Task: estimate the DFT (PBEsol) result for an ordered Ge0.25Si0.75(100) slab (Pmmn, No. 59) (d_slab = 7.8 Å, hydrogen termination).
Answer: E_vac − E_CBM 3.53 eV

Q: What does hybrid DFT (HSE06) give for a (11-20) film of In2Ga2P3As (about 10 Å thick (on the ordered crystal's own axes), with Sb for the outermost As)?
A: The E_vac − E_CBM is 3.51 eV.

Task: estimate the optB86b-vdW result for the (110) surface of YTaN2O (Pmc21) (6.3 Å film).
Answer: E_vac − E_CBM 4.01 eV

Q: What does DFT (PBEsol) give for the (111) surface of UN2 (Fm-3m) (18.1 Å film)?
A: The E_vac − E_CBM is 4.69 eV.

Q: What does DFT (r2SCAN) give for a PbTe2(001) slab (Pnnm, No. 58) (9.5 Å thick)?
A: The E_vac − E_CBM is 3.77 eV.

Q: What does r²SCAN+D3(BJ)-ATM give for a free-standing 2D crystal of MoReS4 (Pm, No. 6) (1 layer thick)?
A: The E_vac − E_CBM is 4.43 eV.

Q: What does DFT (PBEsol) give for a neutral vacancy on the Br sublattice in a sheet of LuH2Br (supercell of 32 atoms)?
A: The E_vac − E_CBM is 3.53 eV.

Q: What does DFT (r2SCAN) give for a RbAlSbH(11-20) slab (R3m, No. 160) (13.1 Å thick)?
A: The E_vac − E_CBM is 2.45 eV.

Q: What does rSCAN give for a RhAsP(100) slab (P21, No. 4) (16.2 Å thick)?
A: The E_vac − E_CBM is 5.21 eV.

Task: estimate the DFT-LDA result for a CuZnGaSe3(010) slab (Cm, No. 8) (5.9 Å thick).
Answer: E_vac − E_CBM 4.23 eV

Q: What does DFT (PBEsol) give for an antiferroelectric NaCN(001) slab (4.9 Å thick)?
A: The E_vac − E_CBM is 2.19 eV.

Q: What does rVV10 give for a sheet of TiS2I2 (C2/m) (1 layer)?
A: The E_vac − E_CBM is 5.16 eV.

Task: estimate the DFT-LDA result for a sheet of SnZrO3 (R-3) (3 layers).
Answer: E_vac − E_CBM 2.99 eV

Task: estimate the hybrid DFT (HSE06) result for a matlockite-type BaFI(100) slab (P4/nmm, No. 129) (11.5 Å thick).
Answer: E_vac − E_CBM 1.30 eV

Q: What does DFT (r2SCAN) give for a SrLaAuGe(110) slab (F-43m, No. 216) (10.6 Å thick)?
A: The E_vac − E_CBM is 2.72 eV.

Q: What does hybrid DFT (HSE06) give for a Na2AgCl3(110) slab (I4/mmm, No. 139) (11.1 Å thick)?
A: The E_vac − E_CBM is 2.50 eV.

Task: estimate the HISS result for a free-standing 2D crystal of CoAlCl6 (C2, No. 5) (3L).
Answer: E_vac − E_CBM 4.91 eV

Task: estimate the r²SCAN+D3(BJ)-ATM+SOC result for the (11-20) surface of LiBa2AgP2 (P-6m2) (4.4 Å film).
Answer: E_vac − E_CBM 1.76 eV

Task: estimate the DFT (r2SCAN) result for a Ga2Al2NP3(11-20) slab (R3m, No. 160) (9.2 Å thick).
Answer: E_vac − E_CBM 3.96 eV

Q: What does HSEsol give for a Mg2AgInS4(010) slab (Cm, No. 8) (8.1 Å thick)?
A: The E_vac − E_CBM is 3.86 eV.

Task: estimate the HISS result for a free-standing 2D crystal of 4H-AgI (3L).
Answer: E_vac − E_CBM 3.52 eV

Task: estimate the DFT-LDA result for a MnGa2O4(110) slab (C2/m, No. 12) (8.6 Å thick) (remark: not the ground state).
Answer: E_vac − E_CBM 4.47 eV

Q: What does DFT (PBEsol) give for a SrMg2Bi2(110) slab (C2/m, No. 12) (9.0 Å thick)?
A: The E_vac − E_CBM is 3.67 eV.

Q: What does HSE12 give for a Pb3Sn2Se2Te3(100) slab (C2/m, No. 12) (19.1 Å thick)?
A: The E_vac − E_CBM is 3.92 eV.